Computed values

crystal  space group  system  theory  result
MgCdZn$_2$O$_4$ (magnesium cadmium zinc oxide)  P3m1  neutral missing O atom (next to 3 Mg and 1 Zn), 32-atom cell, from the pure elements  DFT (PBEsol)  formation energy 5.20 eV
Si  Cmcm  neutral single vacancy (site 2 of 2), under +1% of biaxial strain in the (11-20) plane, 32-atom cell, from the pure elements  modified Tersoff (force field)  formation energy 2.82 eV
ZnSiN$_2$ (11$\bar{2}$0)  P3m1  7.7 Å film  DFT-LDA  electron affinity χ 4.51 eV
Cs$_3$BrI$_2$  Cmmm  -  DFT (PBEsol)  lowest zone-center optical phonon frequency (negative if imaginary) 32.20 cm-1